{"formula": "CuTiS2", "sg": "P-3m1, trigonal", "xc": "PET-MAD-S 1.6 (machine-learned potential)", "enthalpy of formation [eV atom⁻¹]": -1.08}
{"formula": "LiAg7", "sg": "Fm-3m, cubic", "xc": "GFN1-xTB (tight binding)", "V/N [A^3/atom]": 18.4}
{"formula": "antifluorite beryllium carbide", "xc": "DFT-PBEsol", "calculated E_g [eV]": 1.08}
{"formula": "pyrite FeS2", "sg": "Pa-3", "case": "at 15 GPa", "xc": "GLLB-SC", "remark": "doubtful", "directionally averaged hole effective mass (harmonic mean) [m_0]": 1.782}